First-principles data

Q: What does r2SCAN meta-GGA give for FeNi₅Ge₃ (space group #193)?
A: The computed band gap is 0.00 eV.

Q: What does r2SCAN meta-GGA give for RbY₂Sc₂Hf₂B₁₀O₂ (space group #187)?
A: The density is 6.42 g/cm³, the cohesive energy is 6.40 eV/atom and the states at Fermi level is 0.187 per eV per atom.

Q: What does r²SCAN+rVV10 give for RbK₂BiSe₃(100) surface (space group #198)?
A: The ionization energy is 4.42 eV.

Task: estimate the r2SCAN meta-GGA result for InZr₄N₅ (space group #87).
Answer: formation energy -1.43 eV/atom

Task: estimate the r²SCAN+D4 result for Nb₇S₂(001) surface (space group #139).
Answer: work function 4.19 eV

Task: estimate the r2SCAN meta-GGA result for Na₂BiNbO₆ (space group #14).
Answer: volume 12.2 Å³/atom

Q: What does r2SCAN meta-GGA give for V₂SiO₄ (space group #227)?
A: The volume is 9.9 Å³/atom.

Q: What does HSE06 hybrid DFT give for CsSe₄S₅ (space group #2)?
A: The computed least direct gap is 2.04 eV.

Q: What does HSE06 hybrid DFT give for LiVMoS₄ (space group #51)?
A: The computed band gap is 1.34 eV.

Task: estimate the r2SCAN meta-GGA result for Fe₃Cd₂B(210) surface (space group #213).
Answer: surface energy 1.09 J/m2

Task: estimate the r2SCAN meta-GGA result for Ti₃Ag₂Al₄(001) surface (space group #139) (slab: large).
Answer: adsorption energy of F by r2SCAN 0.07 eV

Task: estimate the r2SCAN meta-GGA result for Sr₂SnSe₃(0001) surface (space group #164) (remark: may be polar).
Answer: surface energy 1.43 J/m2

Task: estimate the r²SCAN+D4 result for Hf₂GeTe₂ (space group #165).
Answer: barrier to sliding 0.21 meV/Å² and barrier to sliding, at the harder gap if there are two 0.21 meV/Å²

Q: What does HSEsol give for LiYH₄ (space group #50)?
A: The volume is 10.6 Å³/atom.

Task: estimate the r2SCAN meta-GGA result for BaSrCaMoO₆ (space group #216).
Answer: formation energy -2.90 eV/atom

Q: What does band alignment in G0W0 (on r²SCAN's bands) give for Ra₂Ba₂O(O₂)₃(001) surface (space group #129) (remark: from the mean of two faces 0.5 eV apart)?
A: The ionisation energy by G0W0 at the most stable face is 4.74 eV and the electron affinity by G0W0 is 0.93 eV.

Q: What does r2SCAN meta-GGA give for Ag₃As₂O₇ (space group #15)?
A: The largest atomic moment is 0.38 μB, the magnetisation is 0.00 T and the lead of parallel spins over the best other order is -18 meV per magnetic atom.

Task: estimate the r2SCAN meta-GGA result for MgB₂C₂ (space group #62).
Answer: volume 7.3 Å³/atom

Task: estimate the r2SCAN meta-GGA result for Ba₃Pt₂TiO₉ (space group #194).
Answer: formation energy -2.30 eV/atom

Q: What does r2SCAN meta-GGA give for CsSc₂ZrSbTe₃ (space group #160)?
A: The net magnetic moment is 0.00 μB/atom.

Task: estimate the HSE06 hybrid DFT result for MgZnBe₃Se₃S₂ (space group #36).
Answer: computed least direct gap 3.69 eV

Task: estimate the r²SCAN+rVV10 result for Cs₂Hf₉N₁₂ (space group #14).
Answer: volume 14.8 Å³/atom

Q: What does r2SCAN meta-GGA give for Ba2Ta7O9S (space group P4/nmm)?
A: The mean surface energy of the equilibrium shape is 0.60 J/m², the share of the equilibrium shape on its main form of face is 72 %, the flatness of the equilibrium shape is 4.91, the elongation of the equilibrium shape is 1, the sphericity of the equilibrium shape is 0.60 and the formation energy of a 5 nm particle is -2.348 eV per atom.

Task: estimate the HSE06, as a correction to r²SCAN+rVV10 result for Sb₂O₃(SO₄)₂(0001) surface (space group #155).
Answer: ionisation energy by HSE06 10.60 eV and electron affinity by HSE06 at the most stable face 6.44 eV